Crystal  Symmetry  Functional  Remark  Energy of mixing from HgGa2Se2 and HgAl2Se2 in the C2/m structure [meV/atom]
GaAlHgSe2  No. 12  HSE06  doubtful: it includes the strain energy of another functional's geometry  -13.42